DFT results

Zr3TaCr8 in Cm, Y substituting for Zr (next to 12 Cr, 3 Ta and 1 Zr), 1 in 9 | DFT (PBEsol) | ΔE_sub: 1.61 eV
A15 V3Ir in Pm-3n, Rh substituting for Ir, 1 in 8 | r2SCAN meta-GGA | ΔE_sub: 0.78 eV
ordered Ga0.625Al0.375As0.875Sb0.125 in Pm, no. 6, Be_Al (site 1 of 3), 1 in 6 | r2SCAN meta-GGA | ΔE_sub: 1.11 eV
MoVAs4 in Cm, no. 8, P_As (next to 3 As, 2 Mo and 1 V), 1 in 24 | PET-MAD-S 1.6 (machine-learned potential) | ΔE_sub: -0.32 eV
Ru2SrSiP in I4mm, no. 107, Cu_Ru, 1 in 10 | HSE06 hybrid DFT | ΔE_sub: 1.55 eV
Ge6S3SeTe2 in P1, no. 1, Bi_Te (site 1 of 2), 1 in 4 | HSE06 hybrid DFT (remark: doubtful: it includes the strain energy of another functional's geometry) | ΔE_sub: 0.89 eV
Al3B2P4As in Cm, no. 8, Ge_Al (next to 1 As and 3 P), 1 in 21 | DFT (PBEsol) (remark: doubtful: the cell isn't fully relaxed) | ΔE_sub: 1.39 eV
ordered GaP0.75As0.25 in Pm, no. 6, Si_Ga (site 1 of 4), 1 in 16 | DFT (PBEsol) (remark: doubtful) | ΔE_sub: 0.78 eV
Zr2S3 in P-31c, Ti substituting for Zr (site 2 of 3), 1 in 16 | PET-MAD-S 1.6 (machine-learned potential) | ΔE_sub: 0.47 eV
AuAgS2 in P-1, no. 2, Cd_Ag, 1 in 9 | DFT (PBEsol) | ΔE_sub: -0.64 eV
Ga3AgAu4La2 in C222, no. 21, Sn_Ga (4-fold site), 1 in 9 | DFT (PBEsol) | ΔE_sub: -0.29 eV
delta-molybdenum mononitride in P63mc, no. 186, Al_Mo (site 1 of 2), 1 in 16 | HSE06 hybrid DFT (remark: doubtful: a reported test of magnetic order or of stability may not show what is said of it) | ΔE_sub: 0.24 eV
SnPt4S10 in P-1, In substituting for Pt (site 2 of 2), 1 in 8 | r2SCAN meta-GGA (remark: doubtful: it includes the strain energy of another functional's geometry) | ΔE_sub: 0.60 eV
AgBaSb in P-6m2, no. 187, Sn_Sb (site 2 of 2), 1 in 12 | r2SCAN meta-GGA | ΔE_sub: 1.12 eV
ordered Hf0.75Ti0.25O2 in Pm, no. 6, Nb_Hf (site 3 of 3), 1 in 12 | SevenNet-l3i5 (machine-learned potential) | ΔE_sub: 3.12 eV
YRh4Ga6 in P-6m2, Fe substituting for Rh (10-fold site), 1 in 12 | optPBE-vdW (remark: doubtful: it includes the strain energy of another functional's geometry) | ΔE_sub: 1.55 eV
ordered GeZr0.5Ti0.5O3 in R3m, no. 160, Li_Ge (site 2 of 2), 1 in 6 | HSE06 hybrid DFT | ΔE_sub: -0.58 eV
LaIr2B2N in I4/mmm, P substituting for N, 1 in 5 | BEEF-vdW | ΔE_sub: 1.78 eV
Pb7S2Te5 in P-1, no. 2, Al_Pb (next to 6 Te), 1 in 14 | PET-OMAD-S (machine-learned potential) | ΔE_sub: 0.30 eV
ScAuGa in P-6m2, Si substituting for Ga, 1 in 12 | r2SCAN meta-GGA | ΔE_sub: 0.05 eV
Pd4Pt2B in Fddd, no. 70, Fe_Pd, 1 in 16 | DFT (PBEsol) | ΔE_sub: 0.11 eV
Al4Ni2IrRu in R-3m, no. 166, Pt_Ir, 1 in 4 | HSE06 hybrid DFT | ΔE_sub: -0.04 eV
Sn3ZnZr5 in P63/mcm, no. 193, In_Sn, 1 in 12 | r²SCAN+SOC | ΔE_sub: 0.73 eV
2H β-gallium selenide, Cr_Ga, 1 in 16 | HSE06+D3(BJ) (remark: doubtful: it includes the strain energy of another functional's geometry) | ΔE_sub: 1.56 eV
Ni9VSc2 in P4/mmm, no. 123, Nb_V, 1 in 4 | r²SCAN+rVV10 | ΔE_sub: -0.21 eV
Ga4Al3Sb7 in P1, Zn substituting for Al (site 1 of 2), 1 in 6 | optB88-vdW (remark: doubtful: it includes the strain energy of another functional's geometry) | ΔE_sub: 0.51 eV
Cd3Pb3S4Se2 in Cm, no. 8, Al_Cd (next to 4 S), 1 in 9 | vdW-DF-cx (remark: doubtful: it includes the strain energy of another functional's geometry) | ΔE_sub: -0.61 eV
InGaAl2N4 in Amm2, As substituting for N (next to 2 Al and 2 Ga), 1 in 32 | r2SCAN meta-GGA | ΔE_sub: 2.15 eV
CoRu5MoW in Amm2, no. 38, Pd_Co, 1 in 4 | PET-OMat-S (machine-learned potential) | ΔE_sub: -0.10 eV
Rh2Au2Sr3Ge4 in C2/m, no. 12, Ir_Rh, 1 in 6 | r²SCAN+SOC (remark: doubtful: it includes the strain energy of another functional's geometry) | ΔE_sub: 0.29 eV
Pt3B in P6322, C substituting for B, 1 in 6 | optPBE-vdW (remark: doubtful) | ΔE_sub: 2.18 eV
manganese aluminum boride MAB phase, Mg_Al, 1 in 5 | r2SCAN meta-GGA | ΔE_sub: 0.98 eV